{"compound": "rhombohedral Bi2Te3", "space_group": "R-3m, No. 166", "system": "interstitial Ta atom", "method": "r2SCAN+rVV10", "distance from the Ta atom to its nearest neighbour, Te (charge +5) [Å]": 2.70, "distance from the Ta atom to its nearest neighbour, Te (charge +4) [Å]": 2.81, "distance from the Ta atom to its nearest neighbour, Te (charge +3) [Å]": 2.84, "distance from the Ta atom to its nearest neighbour, Te (charge +1) [Å]": 2.77}